clean Ru(0001), reaction HfCp(NMe2)3 → Hf(C5H5)(NMe2)2* + NMe2* (HfCp(NMe2)3 = (cyclopentadienyl)tris(dimethylamido)hafnium) at a full inhibitor layer of butylphosphonic acid (bound by BuPO3H2 → PC4H10O3* + ½ H2; 5.7 per nm²), less one molecule per cell,, 1.57 nm² slab cell, gas phase at 10 Pa / transition-state theory on optB88-vdW//r2SCAN+rVV10 (remark: not checked against measurements; a surface atom is drawn up, over an unknown barrier; from a constrained structure, not a true saddle; its electronic state is in doubt; the reference layer relaxed to a lower form; with estimated vibrations) / log k (base 10, k in s⁻¹) for the surface reaction from the adsorbed state at 250 °C: -62.5
clean W(110), reaction [C6H13S]* + HfCl4 → Cl* + [C6H13S]HfCl3 at a full inhibitor layer of hexanethiol (bound by HexSH → C6H13S* + ½ H2; 6.1 per nm²), less one molecule per cell,, 1.48 nm² slab cell, gas phase at 10 Pa / transition-state theory on optB88-vdW//r2SCAN+rVV10 (remark: not checked against measurements; from a constrained structure, not a true saddle; the reference layer relaxed to a lower form; the top may be a constrained point on the way into the layer; with estimated vibrations) / log k (base 10, k in s⁻¹) for the surface reaction from the adsorbed state at 250 °C: -10.9
amorphous SiO<sub>2</sub> surface bearing 4.1 OH groups per nm², reaction HexSH → C6H13S* + H* (by S-H scission, opening one of the surface's Si-O bonds; HexSH = hexanethiol), 1.45 nm² slab cell, gas phase at 10 Pa / transition-state theory on HSE06-D3(BJ)//r2SCAN+rVV10 (remark: r2SCAN+rVV10 missed its lab check on sticking probabilities; a lower path may exist; one patch of a glass that a learned potential made; the saddle covers only part of the step; the slab has a lower form; with estimated vibrations) / log k (base 10, k in s⁻¹) for the surface reaction from the adsorbed state at 250 °C: -4.5
amorphous Al<sub>2</sub>O<sub>3</sub> surface bearing 7.2 OH groups per nm², reaction O-[C4H12NSi]* + MoCl5 → O-MoCl4* + [C4H12NSi]Cl at a full inhibitor layer of bis(dimethylamino)dimethylsilane (bound by SiMe2(NMe2)2 + H* → SiC4H12N* + C2H7N; 1.8 per nm²), less one molecule per cell,, 1.11 nm² slab cell, gas phase at 10 Pa / transition-state theory on optB88-vdW//r2SCAN+rVV10 (remark: not checked against measurements; an unconfirmed saddle; one patch of a glass that a learned potential made; other bonds change too; the slab has a lower form; with estimated vibrations) / log k (base 10, k in s⁻¹) for the surface reaction from the adsorbed state at 400 °C: 7.1
β-Si<sub>3</sub>N<sub>4</sub>(0001) with surface group densities of 6.0 nm⁻² (OH) and 6.0 nm⁻² (NH), reaction N-H* + Mo(C6H6)2 → N-Mo(C6H6)(C6H6·H)*, 1.50 nm² slab cell, gas phase at 10 Pa / transition-state theory on HSE06-D3(BJ)//r2SCAN+rVV10 (remark: r2SCAN+rVV10 missed its lab check on sticking probabilities; a higher saddle may lie on the way; a lower path may exist; from a constrained structure, not a true saddle; its electronic state is in doubt; the path was followed in a higher electronic state; the saddle may be that of another motion; the slab has a lower form; with estimated vibrations) / log k (base 10, k in s⁻¹) for the surface reaction from the adsorbed state at 250 °C: -13.2
amorphous HfO<sub>2</sub> surface bearing 6.7 OH groups per nm², reaction O-[C4H12NSi]* + HfCp2Cl2 → O-Hf(C5H5)2Cl* + [C4H12NSi]Cl (HfCp2Cl2 = dichlorobis(cyclopentadienyl)hafnium) at a full inhibitor layer of bis(dimethylamino)dimethylsilane (bound by SiMe2(NMe2)2 + H* → SiC4H12N* + C2H7N; 1.7 per nm²), 1.19 nm² slab cell, gas phase at 10 Pa / transition-state theory on rev-vdW-DF2//r2SCAN+rVV10 (remark: not checked against measurements; from a constrained structure, not a true saddle; one patch of a glass that a learned potential made; with estimated vibrations) / log k (base 10, k in s⁻¹) for the surface reaction from the adsorbed state at 250 °C: -22.1